First-principles data

triclinic Co2F5 (No. 2) | r2SCAN+U shifted to the HSE06 gap | n (λ = 589 nm, E at 38° to c): 1.71 | principal refractive index at 589 nm (20° from a): 1.80 | refractive index for 589 nm light polarised at an angle of 18° to the b-axis: 1.84
La6As3P2S (C2/m) | r2SCAN+rVV10 | 11 component of the elastic stiffness tensor in Voigt notation: 170 GPa | 12 component of the elastic stiffness tensor in Voigt notation: 28.9 GPa | 13 component of the elastic stiffness tensor in Voigt notation: 32.4 GPa | 22 component of the elastic stiffness tensor in Voigt notation: 135 GPa | 23 component of the elastic stiffness tensor in Voigt notation: 66.4 GPa | 33 component of the elastic stiffness tensor in Voigt notation: 130 GPa
monoclinic CuHPO3·2H2O (No. 14) | r2SCAN+rVV10 | electron effective mass: 22.00 m_0
rhombohedral PuThO4 (No. 166) | r2SCAN+U | depth of the other spin channel's band edge below the valence band maximum: 0.76 eV | fully spin-polarised energy range at the bottom of the conduction band: 0.97 eV